Simulation summary

compound	system	functional	remark	stable charge state across the a-InGa3Zn2O8 band gap [e]
V_O defect in the interface region of a-Al2O3 on a-InGa3Zn2O8	4.2 Å from interface 1 in a-Al2O3, coordinated by 4 Al	DFT (r2SCAN)	one site in one model; shallow levels aren't counted; a lower structure may be missing	2